| Compound | Symmetry | Functional | Result |
|---|---|---|---|
| tetragonal Mg3HfAu4 | P4/mmm | PET-OMAD-S (machine-learned potential) | shear modulus (Hill average) 31.94 GPa; Young's modulus (Hill average) 85.99 GPa; elastic constant C11 107.5 GPa; elastic constant C12 84.81 GPa; elastic constant C13 84.41 GPa; elastic constant C33 117.1 GPa |
| tetragonal Rb2TeO2F4 | I4/m | DFT (PBEsol) | shear modulus (Hill average) 6.10 GPa; Young's modulus (Hill average) 15.75 GPa; elastic constant C11 19.61 GPa; elastic constant C12 8.46 GPa; elastic constant C13 8.39 GPa |
| tetragonal Co2Ni7PtPd2 | I4mm | EAM (force field) | shear modulus (Hill average) 60.98 GPa; Young's modulus (Hill average) 163.4 GPa; highest zone-centre vibration of the computed cell 293.4 cm⁻¹; Poisson's ratio (Hill average) 0.340; longitudinal speed of sound in a polycrystal 4.798 km/s; transverse speed of sound in a polycrystal 2.365 km/s |
| monoclinic LuClBr2 | C2/m | PET-MAD-S 1.6+D3(BJ) (machine-learned potential) | shear modulus (Hill average) 6.50 GPa; Young's modulus (Hill average) 16.36 GPa; highest zone-centre vibration of the computed cell 253.5 cm⁻¹; Poisson's ratio (Hill average) 0.258 |
| monoclinic B4Si4Ge4As3P | P2 | PET-OMat-S (machine-learned potential) | shear modulus (Hill average) 73.27 GPa; Young's modulus (Hill average) 176.7 GPa; highest zone-centre vibration of the computed cell 722.4 cm⁻¹; energy of mixing from BSiGeAs and BSiGeP in the P-4 structure 4.629 meV/atom; Poisson's ratio (Hill average) 0.206; Vickers hardness (empirical estimate) 11.06 GPa |
| orthorhombic RbKPtTe2 | Imm2 | DFT (PBEsol) | shear modulus (Hill average) 10.12 GPa; Young's modulus (Hill average) 26.71 GPa; Poisson's ratio (Hill average) 0.319; longitudinal speed of sound in a polycrystal 2.567 km/s; transverse speed of sound in a polycrystal 1.323 km/s; elastic Debye temperature 137.5 K |
| hexagonal In3AlO6 | P-6m2 | DFT (PBEsol) | shear modulus (Hill average) 61.92 GPa; Young's modulus (Hill average) 166.0 GPa; elastic constant C11 259.5 GPa; elastic constant C12 164.8 GPa; elastic constant C13 116.7 GPa |
| cubic Fe5Ge3 | Im-3m | PET-OMat-S (machine-learned potential) | shear modulus (Hill average) 81.90 GPa; Young's modulus (Hill average) 214.9 GPa; elastic constant C11 278.4 GPa; elastic constant C12 146.2 GPa; elastic constant C44 94.54 GPa; highest zone-centre vibration of the computed cell 294.6 cm⁻¹ |
| orthorhombic Ca3Pt3Ni2PdGe6 | F222 | MACE-MPA-0 (machine-learned potential) | shear modulus (Hill average) 25.86 GPa; Young's modulus (Hill average) 70.60 GPa; highest zone-centre vibration of the computed cell 210.5 cm⁻¹; energy of mixing from CaPtPdGe2 and CaPtNiGe2 in the I-4m2 structure -6.95 meV/atom; Poisson's ratio (Hill average) 0.365; longitudinal speed of sound in a polycrystal 3.846 km/s |
| MgZrPd2 | P4/mmm | PET-OMAD-S (machine-learned potential) | shear modulus (Hill average) 23.82 GPa; Young's modulus (Hill average) 65.53 GPa; elastic constant C11 88.71 GPa; elastic constant C12 81.67 GPa; elastic constant C13 86.04 GPa; elastic constant C33 132.4 GPa |
| K5LiSbAs | R3m | MACE-MPA-0 (machine-learned potential) | shear modulus (Hill average) 6.50 GPa; Young's modulus (Hill average) 17.07 GPa; highest zone-centre vibration of the computed cell 488.5 cm⁻¹; energy of mixing from K5LiSb2 and K5LiAs2 in the R-3m structure 1.939 meV/atom; Poisson's ratio (Hill average) 0.314 |
| tetragonal MgPdAu6 | I4/mmm | EAM (force field) | shear modulus (Hill average) 28.13 GPa; Young's modulus (Hill average) 79.29 GPa; elastic constant C11 162.8 GPa; elastic constant C12 135.9 GPa; elastic constant C13 136.4 GPa; elastic constant C33 166.8 GPa |
| monoclinic Sb2TeSe2 | C2/m | PET-OMat-S+D3(BJ) (machine-learned potential) | shear modulus (Hill average) 17.86 GPa; Young's modulus (Hill average) 45.71 GPa; highest zone-centre vibration of the computed cell 191.5 cm⁻¹; energy of mixing from Sb2Te3 and Sb2Se3 in the R-3m structure -8.861 meV/atom; Poisson's ratio (Hill average) 0.280; longitudinal speed of sound in a polycrystal 3.062 km/s |
| tetragonal Cs2NiCl5 | I4mm | SevenNet-l3i5+D3(BJ) (machine-learned potential) | shear modulus (Hill average) 4.77 GPa; Young's modulus (Hill average) 12.70 GPa; elastic constant C11 17.75 GPa; elastic constant C12 7.28 GPa; elastic constant C13 10.98 GPa; elastic constant C33 19.75 GPa |
| Sr2CN2ClBr | Cm | DFT (PBEsol) | shear modulus (Hill average) 16.56 GPa; Young's modulus (Hill average) 44.08 GPa; Poisson's ratio (Hill average) 0.331 |
| orthorhombic CaMgC3 | Pmn21 | PET-MAD-S 1.6 (machine-learned potential) | shear modulus (Hill average) 33.36 GPa; Young's modulus (Hill average) 87.72 GPa; highest zone-centre vibration of the computed cell 1796 cm⁻¹; Poisson's ratio (Hill average) 0.315; longitudinal speed of sound in a polycrystal 7.355 km/s; transverse speed of sound in a polycrystal 3.825 km/s |